Computed values

Within PBEsol, a neutral Cl vacancy (5-fold site) in Rb2TaSCl5 (I4mm) (36-atom cell, from the pure elements) is found to have an E_f of 2.42 eV.

A neutral Si-on-Ga antisite (4-fold site) in Ba5Ga5Si (P-6m2) (33-atom cell, from the pure elements) was studied in PBEsol, where its E_f equals 0.13 eV.

A Ge_{Ti}⁰ center (14-fold site) in Ti6IrGe2 (P-62m) (27-atom host supercell, chemical potentials taken from the elemental phases) was studied in HSE06 (remark: doubtful: it includes the strain energy of another functional's geometry), where its E_f equals 0.47 eV.

A V_{Ga}⁰ center (site 1 of 2) in ordered In0.25Ga0.75P0.5As0.5 (Amm2) (32-atom host supercell, chemical potentials taken from the elemental phases) was studied in HSE06 (remark: doubtful: it includes the strain energy of another functional's geometry), where its E_f equals 4.54 eV.

Within PBEsol, a Vac_{N}⁰ center (site 3 of 4) in Nb3VN4 (P3m1) (32-atom host supercell, chemical potentials taken from the elemental phases) is found to have an E_f of 3.01 eV.

A V_{Ge}⁰ center in SrNiGe2 (R-3m) (32-atom host supercell, chemical potentials taken from the elemental phases) was studied in PBEsol, where its E_f equals 1.60 eV.

A V_{Au}⁰ center in A15 Zr3Au (Zr-rich limit, 32-atom supercell) was studied in PET-OMAD-S (machine-learned potential), where its E_f equals 2.38 eV.

Within MACE-MPA-0 (machine-learned potential), a V_{Ni}⁰ center (site 2 of 2) in CoNi4Si10 (C2/m) (45-atom host supercell, chemical potentials taken from the elemental phases) is found to have an E_f of 2.27 eV.

Within HSE06, a V_{Sc}⁰ center in ScNi4Cu (F-43m) (24-atom host supercell, chemical potentials taken from the elemental phases) (remark: doubtful: it includes the strain energy of another functional's geometry) is found to have an E_f of 5.28 eV.

A V_{Ta}⁰ center in TaW4 (I4/m) (Ta-rich limit, 25-atom supercell) was studied in SevenNet-l3i5 (machine-learned potential), where its E_f equals 3.72 eV.

Within PBEsol, a V_{Zn}⁰ center in BaCaZnIn (F-43m) (32-atom host supercell, chemical potentials taken from the elemental phases) is found to have an E_f of 0.49 eV.

A N_{i}⁰ center in Y3Sc5N8 (Cm) (32-atom host supercell, chemical potentials taken from the elemental phases) was studied in r2SCAN+SOC (remark: doubtful: it includes the strain energy of another functional's geometry), where its E_f equals 2.65 eV.